According to rev-vdW-DF2//r²SCAN+rVV10, tricarbonyl(1,3-cyclohexadiene)ruthenium adsorbed on a full inhibitor layer of trimethoxy(propyl)silane (bound by Si(nPr)(OMe)3 + H* → SiC5H13O2* + CH4O; 2.8 per nm²) on amorphous SiO$_2$ with 4.1 OH/nm² (surface cell area 1.45 nm²) (remark: not checked against measurements; one patch of a glass that a learned potential made; the slab has a lower form) has an adsorption energy for molecular (undissociated) adsorption, negative if favorable of -0.53 eV.
At the RPBE//r²SCAN+rVV10 level, TiI4 adsorbed on bare Ru(0001) (1.01 nm² cell) (remark: not checked against measurements) shows an adsorption energy for molecular (undissociated) adsorption, negative if favorable of -2.68 eV.
According to rev-vdW-DF2//r²SCAN+rVV10, MoCl5 adsorbed on a full inhibitor layer of pyrrole (bound by pyrrole + OH* → C4H4N* + H2O; 2.7 per nm²) on amorphous Al$_2$O$_3$ with 7.2 OH/nm² (surface cell area 1.11 nm²) (remark: not checked against measurements; one patch of a glass that a learned potential made; the slab has a lower form) has an adsorption energy for molecular (undissociated) adsorption, negative if favorable of -1.24 eV.
At the ωB97M-V//r²SCAN+rVV10 level, bis(cyclopentadienyl)dimethylhafnium adsorbed on a full inhibitor layer of aniline (bound by aniline + OH* → C6H6N* + H2O; 4.2 per nm²), less one molecule per cell, on amorphous HfO$_2$ with 6.7 OH/nm² (surface cell area 1.19 nm²) (remark: not checked against measurements; one patch of a glass that a learned potential made) shows an adsorption energy for molecular (undissociated) adsorption, negative if favorable of -0.92 eV.
At the rev-vdW-DF2//r²SCAN+rVV10 level, (2,4-dimethylpentadienyl)(ethylcyclopentadienyl)ruthenium adsorbed on amorphous Ta$_2$O$_5$ with 4.7 OH/nm² (surface cell area 1.27 nm²) (remark: not checked against measurements; one patch of a glass that a learned potential made; the slab has a lower form) shows an adsorption energy for molecular (undissociated) adsorption, negative if favorable of -1.22 eV.
According to optB88-vdW//r²SCAN+rVV10, tricarbonyl(trimethylenemethane)ruthenium adsorbed on a full inhibitor layer of acetic acid (bound by AcOH + OH* → C2H3O2* + H2O; 3.4 per nm²) on amorphous WO$_3$ with an OH density of 4.1 nm⁻², as a model of native W oxide (surface cell area 1.46 nm²) (remark: not checked against measurements; one patch of a glass that a learned potential made) has an adsorption energy for molecular (undissociated) adsorption, negative if favorable of -0.97 eV.
At the HSE06-D3(BJ)//r²SCAN+rVV10 level, tetrakis(dimethylamido)hafnium adsorbed on a full inhibitor layer of butanethiol (bound by BuSH + OH* → C4H9S* + H2O; 3.0 per nm²) on hydroxylated monoclinic ZrO$_2$ ($\bar{1}$11) surface with a bridging OH density of 4.5 nm⁻² (surface cell area 1.33 nm²) (remark: not checked against measurements) shows an adsorption energy for molecular (undissociated) adsorption, negative if favorable of -1.11 eV.
At the optB88-vdW//r²SCAN+rVV10 level, MoCl5 adsorbed on a full inhibitor layer of (dimethylamino)dimethyl(octyl)silane (bound by SiMe2(nOct)(NMe2) → SiC11H26N* + CH3*; 1.3 per nm²), less one molecule per cell, on clean W(110) surface (surface cell area 1.48 nm²) (remark: not checked against measurements; the inhibitors move aside, over an unknown barrier) shows an adsorption energy for molecular (undissociated) adsorption, negative if favorable of -6.39 eV.
According to r²SCAN+rVV10, bis(ethylcyclopentadienyl)ruthenium adsorbed on a full inhibitor layer of acetylacetone (enol) (bound by Hacac → C5H7O2* + ½ H2; 2.7 per nm²), less one molecule per cell, on clean Cu(111) surface (surface cell area 1.48 nm²) (remark: not checked against measurements; the inhibitors move aside, over an unknown barrier) has an adsorption energy for molecular (undissociated) adsorption, negative if favorable of -1.04 eV.
At the optB88-vdW//r²SCAN+rVV10 level, chlorotrimethylsilane adsorbed on amorphous Si$_3$N$_4$ with 4.3×10¹⁴ cm⁻² NH$_2$ and 4.3×10¹⁴ cm⁻² NH (surface cell area 1.16 nm²) (remark: not checked against measurements; one patch of a glass that a learned potential made; the slab has a lower form) shows an adsorption energy for molecular (undissociated) adsorption, negative if favorable of -0.67 eV.
According to rev-vdW-DF2//r²SCAN+rVV10, tetrakis(dimethylamido)hafnium adsorbed on a full inhibitor layer of butylphosphonic acid (bound by BuPO3H2 + H* → PC4H10O3* + H2; 5.1 per nm²), less one molecule per cell, on H-terminated Si(100)-(2×1), one H per surface dimer atom (surface cell area 1.18 nm²) (remark: not checked against measurements) has an adsorption energy for molecular (undissociated) adsorption, negative if favorable of -0.61 eV.
At the rev-vdW-DF2//r²SCAN+rVV10 level, MoCl5 adsorbed on a full inhibitor layer of benzaldehyde (bound by benzaldehyde → C7H5O* + ½ H2; 2.0 per nm²) on clean Mo(110) surface (surface cell area 1.54 nm²) (remark: not checked against measurements) shows an adsorption energy for molecular (undissociated) adsorption, negative if favorable of -2.28 eV.